Simulation summary

Calculations on the B step (close-packed, with a triangular microfacet) on the (111) surface of NiSi2 (fluorite structure, unreconstructed, one layer high) with RPBE on rescaled PBEsol geometries (remark: not checked against measurements; not converged with the slab's thickness or the k-mesh; not resolved from the numerical error) yield a prefactor A of the repulsive energy per unit length A/w² between steps a distance w apart of 36 meV Å.